Computed values

We ran r2SCAN shifted to the HSE06 gap + spin-orbit coupling on UPbSr<sub>2</sub>S<sub>6</sub> (R3) and found that its static refractive index n(0) is 2.68, its ion-clamped dielectric constant is 7.16, its n at 589 nm is 3.19, its static electronic birefringence is 0.002, its double refraction for 589 nm light is 0.125 and its optical absorption edge at 1 μm⁻¹ (direct transitions only) is 1.56 eV. When La3GaSi (P21/m) is calculated with r2SCAN, the enthalpy of formation is -0.6 eV atom⁻¹. When Ba4CaS5 (R-3m) is calculated with r2SCAN+rVV10, the Ba 5p orbital occupancy per atom is 6.0, the normalized first moment of the occupied Ba 5p projected density of states about the VBM is -11.57 eV, the S 3p orbital occupancy per atom is 5.5 and the normalized first moment of the occupied S 3p projected density of states about the VBM is -0.92 eV. We ran r2SCAN on Ni<sub>6</sub>V (R-3m) and found that its ε′(633 nm) is -19 and its ε<sub>2</sub> at 633 nm is 26. When V<sub>4</sub>Pd<sub>3</sub>Te<sub>16</sub> (C2/m) is calculated with r2SCAN+rVV10, the Te 5p orbital occupancy per atom is 4.2 and the band center ε_5p − E<sub>F</sub> of occupied Te states is -2.99 eV. We ran r2SCAN on CuPd<sub>4</sub>Ba<sub>2</sub>Sb<sub>3</sub> (P-4m2) and found that its product of resistivity and electron mean free path along the least favourable axis is 33.3 ×10⁻¹⁶ Ω m². We ran r2SCAN on Al<sub>3</sub>IrLa<sub>2</sub> (P6<sub>3</sub>/mmc) and found that its volume per atom is 21 Å³ per atom. We ran r2SCAN on Ca3Au7Si4 (Imm2) and found that its volume per atom is 19 Å³ per atom. When Ni6Zn5Al (P2/m) is calculated with r2SCAN, the Ni–Al nearest-neighbor distance is 2.47 Å and the Ni–Zn nearest-neighbor distance is 2.47 Å. When In<sub>2</sub>Pt<sub>4</sub>Pd<sub>2</sub>B (I4/mmm) is calculated with r2SCAN, the Pt–B nearest-neighbor distance is 2.08 Å, the Pd–B nearest-neighbor distance is 2.14 Å and the Pd–In nearest-neighbor distance is 2.87 Å. We ran r2SCAN+rVV10 on C13H13BrO3S (P-1) and found that its energy separation between the two highest valence bands is 0.00 eV. When Ga<sub>5</sub>RuNi<sub>4</sub> (P4/mmm) is calculated with r2SCAN, the volume per atom is 12 Å³ per atom. We ran r2SCAN on PrCdAsO (P4/nmm) and found that its As 4p orbital occupancy per atom is 4.4, its normalized first moment of the occupied As 4p projected density of states about the VBM is -2.26 eV, its O 2p orbital occupancy per atom is 4.8 and its normalized first moment of the occupied O 2p projected density of states about the VBM is -3.75 eV. When Ta<sub>2</sub>AgLaO<sub>7</sub> (I-4m2) is calculated with r2SCAN, the effective mass of electrons in the (001) plane is 0.38 m_0. When SnY<sub>6</sub>P<sub>2</sub>Te<sub>3</sub> (C2/m) is calculated with r2SCAN+rVV10, the ε′(633 nm) is 5.4 and the ε<sub>2</sub> at 633 nm is 8.2. We ran r2SCAN on InZn<sub>3</sub>Zr<sub>2</sub> (Fmmm) and found that its elastic stiffness constant C<sub>44</sub> is 76.9 GPa, its elastic stiffness constant C<sub>55</sub> is 81.4 GPa and its elastic stiffness constant C<sub>66</sub> is 77.3 GPa. When PrGa2Al2 (I4/mmm) is calculated with r2SCAN, the hyperbolic bandwidth is 0.00 eV and the avg. Im ε<sub>inter</sub> for λ from 800 to 2500 nm is 35. We ran r2SCAN on SrGa2Sn2 (I4/mmm) and found that its computed E<sub>g</sub> (with SOC) is 0.00 eV. We ran r2SCAN on HgAg<sub>2</sub>SiSe<sub>2</sub>S<sub>2</sub> (Fmm2) and found that its normalized first moment of the occupied Se 4p projected density of states about the VBM is -2.99 eV, its S 3p orbital occupancy per atom is 4.8 and its normalized first moment of the occupied S 3p projected density of states about the VBM is -3.42 eV. We ran r2SCAN on TaZr<sub>2</sub>HfN (P4/mmm) and found that its volume per atom is 18 Å³ per atom. We ran r2SCAN on Pd<sub>2</sub>Rh<sub>2</sub>La<sub>3</sub>Ge<sub>4</sub> (Immm) and found that its intensity reflection coefficient at 450 nm is 44 %, its intensity reflection coefficient at 550 nm is 40 %, its intensity reflection coefficient at 633 nm is 47 % and its intensity reflection coefficient at 650 nm is 50 %. We ran r2SCAN on Ti2Ni3Rh3 (Pmmm) and found that its computed electronic band gap is 0.0 eV. When Pt<sub>3</sub>ZnO<sub>8</sub> (R-3m) is calculated with r2SCAN+rVV10, the Zn 3d orbital occupancy per atom is 9.9, the band center ε_3d − E<sub>F</sub> of occupied Zn states is -5.18 eV, the Pt 5d orbital occupancy per atom is 7.5, the band center ε_5d − E<sub>F</sub> of occupied Pt states is -4.15 eV, the O 2p orbital occupancy per atom is 4.8 and the band center ε_2p − E<sub>F</sub> of occupied O states is -3.85 eV. When Y2Mn2Zn15 (R-3m) is calculated with r2SCAN, the net spin moment is 0.0 μ_B/atom.